Pd4Ni5 (space group I4/mmm), neutral Pd vacancy, 27-atom cell, Ni-rich | PET-OMat-S (machine-learned potential) | ΔE_f: 1.63 eV
Y2Co2IrRh (space group C2/m) | DFT-PBEsol (remark: not the ground state) | calculated band gap E_g: 0.00 eV
WMo4Se10 (space group Cm), free-standing 2D crystal, 1 layer | rVV10 | CBM depth below vacuum: 4.00 eV
RbGeSbBr6 (space group P312) | DFT-r2SCAN (remark: doubtful: it includes the strain energy of another functional's geometry) | ΔH_f: -1.06 eV per atom
Co2Ni3Cu (space group P-3m1) | SOGGA | electronic DOS in a window of about ±0.4 eV centered on the Fermi energy: 1.254 states/eV per atom | spin polarisation of the electronic states near the Fermi level: -64.34 % | highest spin moment of any atom: 1.683 μB
RbK2Cl3 (space group Immm) | DFT-PBEsol | Hill shear modulus: 9.34 GPa | isotropic Young's modulus in the Voigt–Reuss–Hill (VRH) scheme: 23.84 GPa | Poisson's ratio ν_H in the Hill approximation: 0.277
Ti6Ge2Pt (space group P-62m) | DFT-HSE06 | calculated band gap E_g: 0.00 eV
InGa2Al5N8 (space group P3m1), neutral point defect Ga_{In}, 64-atom cell | SCAN0 | calculated width of the largest electronic gap close to E_F: 4.088 eV | calculated E_LUMO − E_HOMO: 4.088 eV